When perovskite SrTiO3 with 6 Sr replaced by Ca in a supercell of 8 formula units (one quasi-random cell, stress-free, space group P42mc, pseudocubic axes a ≤ b ≤ c, single domain at 0 K and fixed strain) is calculated with LDA (remark: the same calculation in r2SCAN+rVV10 missed its lab check; the perovskite cell's tilts and polarity may come from its cation order; the cell is polar, so this may be a frozen ferroelectric's response; omits the quantum motion that keeps real SrTiO3 non-polar), the b-axis large-signal dielectric constant κ for a ±1 MV/cm field swing is 124, the induced polarization ΔP along b at E = 1 MV/cm is 10.85 μC/cm² and the energy storage density at 1 MV/cm along b is 5.14 J/cm³.
When a perovskite SrTiO3 supercell of 4 formula units with 1 Ti replaced by Mg and another 2 by Nb (lowest arrangement found, stress-free, space group P1, pseudocubic axes a ≤ b ≤ c, single domain at 0 K and fixed strain) is calculated with r²SCAN+rVV10 with PBEsol's Born charges and ε∞ (remark: this method missed its lab check; functionals disagree on how polar it is; seems to include a switch that may be irreversible; the cell is polar, so this may be a frozen ferroelectric's response; omits the quantum motion that keeps real SrTiO3 non-polar), the a-axis relative permittivity between −1 and +1 MV/cm is 136, the electric-field-induced polarisation at 1 MV/cm along the stiffer of the ±a directions is 8.25 μC/cm², the energy stored per unit volume at 1 MV/cm along a, in the less easily polarised sense is 3.12 J/cm³, the P_ind at 1 MV/cm along the more polarizable of +a and −a is 15.73 μC/cm² and the stored energy density ∫E dP from 0 to 1 MV/cm along a, in the softer sense is 3.99 J/cm³.
We ran LDA on perovskite SrTiO3 with 1 Sr replaced by Ca in a supercell of 8 formula units (stress-free, space group P-4m2, pseudocubic axes a ≤ b ≤ c, single domain at 0 K and fixed strain) (remark: the same calculation in r2SCAN+rVV10 missed its lab check; functionals disagree on whether it's polar; omits the quantum motion that keeps real SrTiO3 non-polar) and found that its effective dielectric constant along the c axis over a ±1 MV/cm field range is 184, its induced polarization along c at 1 MV/cm is 16.21 μC/cm² and its ESD at 1 MV/cm along c is 6.10 J/cm³.
We ran PBEsol on MgO in the B1 (NaCl) phase ((111) film at +2% biaxial strain, space group R-3m, pseudocubic axes a ≤ b ≤ c, single domain at 0 K and fixed strain) (remark: not checked against measurements; r2SCAN+rVV10 misses the rise in permittivity seen in real (Be,Mg)O films) and found that its out-of-plane differential permittivity averaged over fields from −1 to +1 MV/cm is 11.2, its P_ind normal to the film (E = 1 MV/cm) is 0.90 μC/cm² and its dielectric energy storage density under a field of 1 MV/cm perpendicular to the film is 0.45 J/cm³.
When a superlattice of alternating rutile TiO2 and ZrO2 layers in the (110) orientation (1 and 1 cation planes in turn, stress-free, space group Pc, the ideal rutile cell's axes a ≤ b, single domain at 0 K and fixed strain) is calculated with LDA (remark: the same calculation in r2SCAN+rVV10 missed its lab check; the cell is polar, so this may be a frozen ferroelectric's response; undoped rutile TiO2 comes out much too soft), the k value normal to the layers between fields of ±1 MV/cm is 52.4, the dielectric polarisation induced along the layer normal by a 1 MV cm⁻¹ field is 4.55 μC/cm² and the stored energy density at an out-of-plane field of 1 MV/cm is 2.27 J/cm³.
We ran r²SCAN+rVV10 with PBEsol's Born charges and ε∞ on a (001) superlattice of anatase TiO2 and SiO2 (2 and 2 cation planes in turn, stress-free, space group P21/m, the ideal anatase cell's axes a ≤ b, single domain at 0 K and fixed strain) (remark: this method missed its lab check) and found that its k value normal to the layers between fields of ±1 MV/cm is 10.6, its dielectric polarisation induced along the layer normal by a 1 MV cm⁻¹ field is 0.85 μC/cm² and its stored energy density at an out-of-plane field of 1 MV/cm is 0.42 J/cm³.
We ran r²SCAN+rVV10 with PBEsol's Born charges and ε∞ on TiO2:Ca (rutile, 2 Ca_Ti + 2 V_O in 8 f.u.) (lowest arrangement found, stress-free, space group Ima2, the ideal rutile cell's axes a ≤ b, single domain at 0 K and fixed strain) (remark: this method missed its lab check; the rutile cell is probably only metastable; the rutile cell is partly reconstructed; undoped rutile TiO2 comes out much too soft) and found that its effective dielectric constant along the c axis over a ±1 MV/cm field range is 30.5, its induced polarization along c at 1 MV/cm is 2.61 μC/cm² and its ESD at 1 MV/cm along c is 1.30 J/cm³.
We ran PBEsol on a SrTiO3-based perovskite alloy with 1 La on the Sr sublattice and 1 Al on the Ti sublattice per 4 formula units (lowest arrangement found, (001) film clamped to the lattice of SrVO3, space group P2, pseudocubic axes a ≤ b, single domain at 0 K and fixed strain) (remark: the same calculation in r2SCAN+rVV10 missed its lab check; for one orientation of the dopants; omits the quantum motion that keeps real SrTiO3 non-polar) and found that its out-of-plane differential permittivity averaged over fields from −1 to +1 MV/cm is 74.7, its P_ind normal to the film (E = 1 MV/cm, stiffer sense) is 6.45 μC/cm² and its out-of-plane energy storage density at 1 MV/cm (stiffer polarity) is 3.14 J/cm³.